First-principles data

Formula  Case  Theory  Remark  Adsorption energy before reaction (negative if bound) [eV]
Cl-terminated Si(100)-(2×1) (one Cl per dimer atom)  etch step (*O)(*Si)(*SiCl)SiCl + Cl2(g) → (*O)(*Si)SiCl2 + *SiCl2 (Cl2 breaking the Si-Si dimer bond; O inserted in one of its back bonds), 1.18 nm² cell  HSE06-D3(BJ)//r²SCAN+rVV10 with a ωB97M-V cluster correction  not checked against measurements  -0.19